Computed values

[GGA-PBEsol] Sc6Se2S3 in C2/m, (010) surface, 5.5 Å film: DOS within ~0.2 eV of EF = 0.890 states/eV per atom
[HSE] La4YAu5(110) slab in P4/mmm, 10.4 Å film: DOS within ~0.2 eV of EF = 0.716 states/eV per atom
[GGA-PBEsol] NbWSi2C4(11-20) slab in P3m1, 6.3 Å film: DOS within ~0.2 eV of EF = 0.212 states/eV per atom
[rev-vdW-DF2] CaAuGa, (100) film, about 8 Å thick (on the ordered crystal's own axes), with Y for the outermost Ca: DOS within ~0.2 eV of EF = 0.623 states/eV per atom
[r2SCAN+D3(BJ)] Cu8In in I4/mmm, (100) surface, 15.5 Å film (remark: doubtful): DOS within ~0.2 eV of EF = 0.344 states/eV per atom
[optPBE-vdW] niobium(IV) fluoride (NbF4) in I4/mmm, two-dimensional structure, 1 layer (remark: doubtful: the average over energy may be far from the value at the Fermi level itself, and can even change the other way): DOS within ~0.2 eV of EF = 0.390 states/eV per atom
[GGA-PBEsol] ZrMoN in P4/nmm, (100) surface, 6.4 Å film: DOS within ~0.2 eV of EF = 0.890 states/eV per atom
[GGA-PBEsol] Nb3MoRu2(110) slab in P4/mmm, 9.0 Å film (remark: doubtful): DOS within ~0.2 eV of EF = 0.850 states/eV per atom
[LDA] YNi4Sn6(001) slab in I-42m, 9.3 Å film: DOS within ~0.2 eV of EF = 0.591 states/eV per atom
[r²SCAN] La2Rh2Zn(001) slab in C2/c, 3.8 Å film: DOS within ~0.2 eV of EF = 0.582 states/eV per atom
[GGA-PBEsol] HfTa2Al2, thin film exposing the (100) face, about 11 Å thick (on the ordered crystal's own axes): DOS within ~0.2 eV of EF = 0.959 states/eV per atom
[r²SCAN] Ru2CoCuAl2 in P4/mmm, (110) surface, 8.2 Å film: DOS within ~0.2 eV of EF = 0.914 states/eV per atom